| formula | symmetry | system | functional | remark | result |
|---|---|---|---|---|---|
| Mg₅Rh₆P | No. 12 | Ni_Rh (13-fold site), 1 out of 12 | optB86b-vdW | - | mean density of states in a window of roughly ±0.4 eV centred on EF 0.350 states/eV per atom |
| Zr2AuC | P63/mmc | - | r2SCAN meta-GGA | - | mean density of states in a window of roughly ±0.4 eV centred on EF 0.675 states/eV per atom |
| YbHg | No. 221 | Yb_Hg⁰, 32-atom supercell | r2SCAN+D4 | doubtful: the average over energy may be far from the value at the Fermi level itself, and can even change the other way | mean density of states in a window of roughly ±0.4 eV centred on EF 4.956 states/eV per atom |
| Pt₅S₄Se₅Te | No. 156 | Al_Pt (site 3 of 5), 1 out of 15 | rVV10 | - | mean density of states in a window of roughly ±0.4 eV centred on EF 0.272 states/eV per atom |
| In₅Sn₂Bi₅ | No. 12 | - | WC | - | mean density of states in a window of roughly ±0.4 eV centred on EF 0.501 states/eV per atom |
| La₂PtGe₃ | No. 25 | Lu_La (next to 10 Ge and 2 Pt), 1 out of 8 | r2SCAN+SOC | - | mean density of states in a window of roughly ±0.4 eV centred on EF 0.406 states/eV per atom |
| Hf₃TiN₄ | No. 123 | Vac_N⁰ (next to 2 Hf and 4 Ti), 32-atom supercell | SG4 | - | mean density of states in a window of roughly ±0.4 eV centred on EF 0.347 states/eV per atom |
| Ba₂Au₅Ge₃ | No. 115 | Vac_Au⁰ (site 4 of 4), 30-atom supercell | HSE12s | - | mean density of states in a window of roughly ±0.4 eV centred on EF 0.304 states/eV per atom |
| Co₅Pt₃Ni₆ | No. 156 | - | TM | - | mean density of states in a window of roughly ±0.4 eV centred on EF 1.164 states/eV per atom; degree of spin polarisation around EF -67.35 %; largest atomic spin magnetic moment 1.876 μ_B |
| Pt₄Ni₃Al₂ | No. 12 | Co_Pt (next to 4 Al, 4 Ni and 4 Pt), 1 out of 16 | vdW-DF | - | mean density of states in a window of roughly ±0.4 eV centred on EF 0.953 states/eV per atom; degree of spin polarisation around EF -19.39 %; M_tot per cell 4.243 μ_B; largest atomic spin magnetic moment 1.400 μ_B |
| Zr₄NiSi₄ | No. 12 | Vac_Zr⁰ (next to 3 Ni, 6 Si and 5 Zr), 27-atom supercell | DFT-LDA | doubtful: the average over energy may be far from the value at the Fermi level itself, and can even change the other way | mean density of states in a window of roughly ±0.4 eV centred on EF 0.501 states/eV per atom |
| NaPd₃Ge₂ | No. 74 | Cu_Pd (site 2 of 2), 1 out of 18 | r2SCAN meta-GGA | - | mean density of states in a window of roughly ±0.4 eV centred on EF 0.233 states/eV per atom |
| Zr₂TaMoC₄ | No. 1 | Ti_Ta, 1 out of 4 | BLYP | doubtful: the cells may differ in a second way, such as a distortion that only some of them made, so their differences needn't come from the stated change | mean density of states in a window of roughly ±0.4 eV centred on EF 0.348 states/eV per atom |
| TiNbZnSn | No. 47 | Sb_Sn, 1 out of 8 | HSE12 | - | mean density of states in a window of roughly ±0.4 eV centred on EF 0.323 states/eV per atom |
| TaW₄Ir₅ | No. 123 | Vac_W⁰ (site 2 of 2), 40-atom supercell | r2SCAN meta-GGA | - | mean density of states in a window of roughly ±0.4 eV centred on EF 0.567 states/eV per atom |
| Mg₂ScCu₉ | No. 12 | Vac_Mg⁰, 36-atom supercell | HSE06 hybrid DFT | - | mean density of states in a window of roughly ±0.4 eV centred on EF 0.343 states/eV per atom |
| Pd₃NiSe₈ | No. 12 | - | DFT (PBEsol) | - | mean density of states in a window of roughly ±0.4 eV centred on EF 0.427 states/eV per atom |
| Ca2Rh4Sn3Sb | P-4m2 | - | HSE06 hybrid DFT | - | mean density of states in a window of roughly ±0.4 eV centred on EF 0.383 states/eV per atom |
| Au₄Cu₃In | No. 12 | Au_In⁰, 32-atom supercell | optB86b-vdW | doubtful | mean density of states in a window of roughly ±0.4 eV centred on EF 0.323 states/eV per atom |
| copper indium telluride | No. 160 | Cuᵢ⁰, 28-atom supercell | DFT (PBEsol) | - | mean density of states in a window of roughly ±0.4 eV centred on EF 0.199 states/eV per atom |
| Ni₆ZnGa₈ | No. 148 | Gaᵢ⁰, 30-atom supercell | r2SCAN meta-GGA | - | mean density of states in a window of roughly ±0.4 eV centred on EF 0.268 states/eV per atom |
| Li4Pt3Si | R32 | Ge substituting for Si, 1 in 4 | DFT (PBEsol) | - | mean density of states in a window of roughly ±0.4 eV centred on EF 0.258 states/eV per atom |
| Hf₂RhAl₃ | No. 166 | Rh_Hf⁰, 24-atom supercell | DFT-LDA | - | mean density of states in a window of roughly ±0.4 eV centred on EF 0.669 states/eV per atom |
| Sr₂Au₄Al₃Ge | No. 115 | Al_Ge⁰, 40-atom supercell | r2SCAN meta-GGA | - | mean density of states in a window of roughly ±0.4 eV centred on EF 0.392 states/eV per atom |
| Mg₅In₆Al | No. 71 | - | DFT (PBEsol) | - | mean density of states in a window of roughly ±0.4 eV centred on EF 0.402 states/eV per atom |
| Ca₃Au₂AgIn₃ | No. 157 | - | OFR2 | - | mean density of states in a window of roughly ±0.4 eV centred on EF 0.516 states/eV per atom |
| Zr₃Ni | No. 63 | - | DFT (PBEsol) | - | mean density of states in a window of roughly ±0.4 eV centred on EF 1.056 states/eV per atom |
| Ta₅NbAs₃P₃ | No. 156 | S_P (site 1 of 3), 1 out of 9 | HSE06 hybrid DFT | - | mean density of states in a window of roughly ±0.4 eV centred on EF 0.136 states/eV per atom |
| cubic perovskite BaMoO₃ | - | - | optPBE-vdW | - | mean density of states in a window of roughly ±0.4 eV centred on EF 0.396 states/eV per atom |
| TaMo2 | P-3m1 | neutral Ta vacancy, 36-atom cell | HSEsol | - | mean density of states in a window of roughly ±0.4 eV centred on EF 0.495 states/eV per atom |
| Ta₃AlB₈ | No. 191 | Cl_B (site 1 of 2), Cl doping level: 4.17% | r2SCAN meta-GGA | - | mean density of states in a window of roughly ±0.4 eV centred on EF 0.196 states/eV per atom |
| Y₂ZrPd₉ | No. 123 | Pt_Pd (site 4 of 4), 1 out of 18 | HSE06 hybrid DFT | - | mean density of states in a window of roughly ±0.4 eV centred on EF 0.213 states/eV per atom |